Computed values

We ran PET-MAD-S 1.6 (machine-learned potential) on CsHgBrI2 (P21/m) and found that its atomic volume is 46 Å³/atom.
We ran HISS on SnNiRhCd (F-43m) and found that its lowest zone-centre optic mode frequency (negative when imaginary) is 119.1 cm^-1.
When Li2TaNbO4 (P-6m2) (1 + 1 superlattice) is calculated with PET-OMat-S+D3(BJ) (machine-learned potential), the atomic volume is 9 Å³/atom.
We ran TM on Al4BSb5 (R3m) (remark: doubtful: it includes the strain energy of another functional's geometry) and found that its enthalpy of formation is 0.2 eV/atom.